{"compound": "FeNiB2", "space_group": "#119", "system": "-3% (110) biaxial strain", "method": "PBEsol", "DOS near EF (about ±0.2 eV) [states/eV per atom]": 0.588, "spin polarization near the Fermi level [%]": -60.70, "highest spin magnetic moment among all atomic sites [μ_B]": 0.850, "total energy per atom referenced to zero strain [meV per atom]": 28.38, "mean in-plane normal stress in the tension-positive convention [GPa]": -20.38}